Computed values

Q: What does PBEsol ΔSCF on r2SCAN+rVV10 geometries give for a C atom (bonded to 3 H and C; one of 5 alike) of intact adsorbed Ta(OEt)5 on α-cristobalite SiO<sub>2</sub>(101) surface with 4.9 single silanol groups per nm² (areal coverage of 0.61 per square nanometer) (remark: not checked against measurements)?
A: The core-level C 1s binding-energy shift (relative to C bonded to 3 H and C in gaseous Ta(OEt)5) is -0.34 eV.

Q: What does PBEsol ΔSCF on r2SCAN+rVV10 geometries give for a C atom (bonded to 2 H, O and C; one of 4 alike) of intact adsorbed Si(OEt)4 on hydroxylated monoclinic HfO<sub>2</sub>(-111) surface (2.3 terminal OH/nm², 2.3 bridging OH/nm²) (areal coverage of 0.76 per square nanometer) (remark: not checked against measurements)?
A: The core-level C 1s binding-energy shift (relative to C bonded to 2 H, O and C in gaseous Si(OEt)4) is -0.68 eV.

Task: estimate the r2SCAN ΔSCF on r2SCAN+rVV10 geometries result for a C atom (in C9H9O3Ru; bonded to O and Ru, and to 3 Ru of the surface; one of 2 alike) of the adsorbed product of the step Ru(dmbd)(CO)3 → C9H9O3Ru* + H* (Ru(dmbd)(CO)3 dissociates at a C-H bond of one of the diene's methyls; dmbd = 2,3-dimethylbutadiene) on Ru(0001) surface with a 1/4 ML p(2×2) oxygen adlayer in hcp hollow sites (areal coverage of 0.99 per square nanometer) (remark: not checked against measurements; the product may have lower forms).
Answer: C 1s XPS chemical shift vs. C bonded to O and Ru in the free Ru(dmbd)(CO)<sub>3</sub> molecule, corrected by adding the bare surface's work function -2.31 eV, initial-state part of the C 1s shift (relative to C bonded to O and Ru in gaseous Ru(dmbd)(CO)3, after adding the adsorbate-free surface's work function) 0.87 eV and final-state (screening) part of the C 1s shift (relative to C bonded to O and Ru in gaseous Ru(dmbd)(CO)3, after adding the adsorbate-free surface's work function) -3.18 eV